free-standing (-111) slab of monoclinic (P21/c) ZrO2 with 6 cation layers, both faces carrying 2 H2O each, La-doped (2 La for Zr, 1 V_O) per 44 Å² cell, dopants in the outermost cation plane by one-shot HSE06 on r2SCAN+rVV10 orbitals and geometries (remark: the same calculation in r2SCAN+rVV10 missed its lab check; includes a lasting rearrangement of the host) => relative energy of La at this site vs. the film center (negative if more stable here) -1.158 eV per La